DFT results

At the r²SCAN level, Li substituting for Ga (Li_Ga) in LaRu2Ga2B (P4/mmm) (1 out of 8) shows a length of lattice vector a of 4.201 Å, a c of 5.620 Å, a ⟨d_NN⟩ (dopant site, 5-fold coordination) of 2.620 Å and a per-atom volume change ΔV/V_0 of 0.045 %.

At the r²SCAN level, C substituting for N (C_N) (next to 3 In, 2 Sc and 1 Y) in Y2ScInN4 (Pmm2) (1 out of 16) shows a length of lattice vector a of 4.776 Å, a cell parameter along the b axis of 4.810 Å, a c of 9.400 Å, a ⟨d_NN⟩ (dopant site, 6-fold coordination) of 2.368 Å and a per-atom volume change ΔV/V_0 of 0.618 %.

According to r2SCAN+D3(BJ), ZrOTe (P4/nmm) has a length of lattice vector a of 3.644 Å and a c of 8.961 Å.

According to r²SCAN, Ca substituting for Ag (Ca_Ag) in silver dichromate (Ag2Cr2O7) (C2/m) (1 out of 6) has a length of lattice vector a of 7.308 Å, a cell parameter along the b axis of 9.101 Å, a c of 4.901 Å, a ⟨d_NN⟩ (dopant site, 6-fold coordination) of 2.338 Å and a per-atom volume change ΔV/V_0 of 0.382 %.

At the GGA-PBEsol level, Yb substituting for Y (Yb_Y) (site 1 of 2) in YSi3 (I4/mmm) (1 out of 8) shows a length of lattice vector a of 7.144 Å, a c of 10.69 Å, a ⟨d_NN⟩ (dopant site, 12-fold coordination) of 2.955 Å and a per-atom volume change ΔV/V_0 of -0.487 %.

At the r²SCAN level, Pd3Se (Cmcm) shows a length of lattice vector a of 7.677 Å, a cell parameter along the b axis of 5.586 Å and a c of 6.218 Å.

At the HSE06 level, aluminum antimonide (AlSb) (P42/mnm) shows a length of lattice vector a of 7.517 Å, a c of 4.374 Å, a ρ of 3.998 g/cc, a mean nearest-neighbor separation of 2.658 Å and a minimum atomic pair distance r_min of 2.658 Å. Experimentally, AlSb (F-43m) has a density of 4.26 g/cm³ (300 K).

At the r²SCAN level, La2InSi2 (P4/mbm) shows a length of lattice vector a of 7.530 Å and a c of 4.497 Å.

At the r2SCAN+D3(BJ) level, TaMo3S7Se (P3m1) shows a length of lattice vector a of 3.224 Å and a c of 24.77 Å.

According to r²SCAN, Ca substituting for Y (Ca_Y) (next to 12 Si) in Y2RhSi3 (P63/mmc) (1 out of 8) has a length of lattice vector a of 8.143 Å, a c of 8.029 Å, a ⟨d_NN⟩ (dopant site, 12-fold coordination) of 3.110 Å and a per-atom volume change ΔV/V_0 of 0.909 %.

At the r²SCAN level, Ge substituting for Sn (Ge_Sn) in Cs2ZnSnTe4 (I-42m) (1 out of 4) shows a length of lattice vector a of 9.212 Å, a c of 7.326 Å, a ⟨d_NN⟩ (dopant site, 4-fold coordination) of 2.621 Å and a per-atom volume change ΔV/V_0 of -0.834 %.

According to r²SCAN, Cr substituting for Fe (Cr_Fe) in L10 NiFe (P4/mmm) (1 out of 16) (remark: doubtful) has a length of lattice vector a of 2.510 Å, a c of 3.553 Å, a ⟨d_NN⟩ (dopant site, 12-fold coordination) of 2.513 Å and a per-atom volume change ΔV/V_0 of 0.306 %.

According to HSE06, SrMg2H6 (P-31m) has a length of lattice vector a of 5.133 Å and a c of 5.130 Å.

At the r²SCAN level, Zn7S2Te5 (R3m) shows a length of lattice vector a of 4.189 Å and a c of 71.66 Å.

At the r²SCAN level, Ni substituting for Pt (Ni_Pt) in La2Pt6PdB (R-3m) (1 out of 24) shows a length of lattice vector a of 5.632 Å, a c of 20.36 Å, a mean dopant–nearest-neighbour distance of 2.022 Å and a per-atom volume change ΔV/V_0 of -0.723 %.

At the rVV10 level, Cr2MoS2Se4 (P3m1) shows a length of lattice vector a of 3.236 Å, a c of 19.57 Å, a ρ of 5.426 g/cc, a mean nearest-neighbor separation of 2.448 Å and an average bond length from Mo to its 6 closest atoms of 2.441 Å.